{"formula": "barium niobium oxide BaNb2O6", "sg": "P4", "xc": "r2SCAN", "lowest principal piezoelectric d coefficient (E ∥ polar axis) [pC/N]": -9.1, "highest piezoelectric coupling k² for thickness-shear vibration [%]": 11.5, "largest transverse piezoelectric stress coefficient e31,f of a film clamped in plane [C m⁻²]": 2.88, "maximum piezoelectric energy-harvesting FOM (e31,f)²/(ε_0ε_r) [GPa]": 21.4}
{"formula": "CsV3O6(TeO3)2", "sg": "P63", "xc": "r2SCAN", "lowest principal piezoelectric d coefficient (E ∥ polar axis) [pC/N]": 0.2, "highest piezoelectric coupling k² for thickness-shear vibration [%]": 0.4, "largest transverse piezoelectric stress coefficient e31,f of a film clamped in plane [C m⁻²]": 0.49, "maximum piezoelectric energy-harvesting FOM (e31,f)²/(ε_0ε_r) [GPa]": 2.5}
{"formula": "cerium hafnium oxide CeHf2O6", "sg": "Pca21", "xc": "r2SCAN", "lowest principal piezoelectric d coefficient (E ∥ polar axis) [pC/N]": -1.8, "highest piezoelectric coupling k² for thickness-shear vibration [%]": 14.3, "largest transverse piezoelectric stress coefficient e31,f of a film clamped in plane [C m⁻²]": 4.29, "maximum piezoelectric energy-harvesting FOM (e31,f)²/(ε_0ε_r) [GPa]": 61.7}
{"formula": "Na3PS4", "sg": "Pmn21", "xc": "r²SCAN+rVV10", "lowest principal piezoelectric d coefficient (E ∥ polar axis) [pC/N]": -28.3, "maximum shear piezoelectric coefficient [pC/N]": 60.9, "highest piezoelectric coupling k² for thickness-shear vibration [%]": 28.0}